Q: What does r2SCAN meta-GGA give for the (150) surface of ThSc4 (Cmmm)?
A: The work function is 3.58 eV.

Q: What does r2SCAN meta-GGA give for TiPtGa (P6₃/mmc)?
A: The volume is 15.3 Å³ per atom.

Task: estimate the linear response in r²SCAN result for ZrTaN (P4/nmm).
Answer: electron-phonon coupling λ in r2SCAN 0.52

Q: What does r²SCAN+rVV10 give for a (110) slab of Tl₂Se₂S (Cmc2₁)?
A: The surface energy is 0.31 J/m².